Ni2 Rh1 Ta1 in Amm2 / r2SCAN+rVV10 / volume: 12.8 Å³ per atom